PET-OMATPES scaled to r²SCAN, in a cluster expansion on structures that the potential relaxed and DFT didn't predicts that Ni2Ga2Si in P-3m1 (pair: Ga Si) has an order–disorder T_c (MLIP cluster expansion, rescaled to DFT) of 280 K, a complete disordering temperature (MLIP-based cluster expansion, scaled to DFT) of 1270 K, a degree of antisite disorder at T = 1000 K from an ML-potential cluster expansion rescaled to DFT of 57.9 % and an ordering energy from an MLIP-based cluster expansion, scaled to DFT of 10 meV atom⁻¹.